When ZnVPO₆ (Cm) is calculated with HSE, the calculated density is 3.737 g/cm3, the nearest-neighbor distance averaged over all atoms is 1.637 Å, the lattice parameter b is 3.547 Å, the c lattice constant is 6.381 Å, the β (conventional cell) is 99.23 deg and the average P-site bond length (6 nearest neighbors) is 1.869 Å. When AgInTe2 (P-4m2) is calculated with r²SCAN, the calculated density is 5.833 g/cm3 and the nearest-neighbor distance averaged over all atoms is 2.794 Å. Experimentally, AgInTe2 (chalcopyrite, I-42d) has a density of 6.12 g/cm³ (X-ray).